At the HSE06 on r2SCAN geometries level, an In atom (neighbours O at 2.02, 2.03, 2.08, 2.29 and 2.44 Å; nearest metal In at 3.17 Å; 4.91 Å from the defect) at an O vacancy (charge +1; the missing O was bonded to 2 In, 1 Ga and 1 Zn; nearest metals In at 1.9 Å, Zn at 2.3 Å, In at 2.8 Å, Ga at 3.3 Å and Ga at 3.4 Å) in amorphous phase of InGaZnO$_{4}$ (270 K/ps quench) (remark: not checked against measurements; a learned potential made the glass; it may ionize in a larger cell; this method's Ga and In couplings were 30 to 70% too small in two measured radicals; the isotropic part lacks core polarization; this form is never the stable one in HSE06) shows a Fermi contact term for ¹¹⁵In of 138 MHz, a weakest principal hyperfine coupling to the indium-115 nucleus of 135 MHz, a ¹¹⁵In hyperfine coupling tensor principal component (intermediate in magnitude) of 135 MHz and a principal hyperfine parameter A$_{ii}$ of ¹¹⁵In (largest in magnitude) of 143 MHz.